First-principles data

Ru [P63/mmc, No. 194], W_Ru-N_i pair, 3.63 Å pair in a 96-site cell, 2 host atoms common to both first shells, N–Ru coordination number 6; r²SCAN; shortest N-Ru interatomic distance: 1.99 angstrom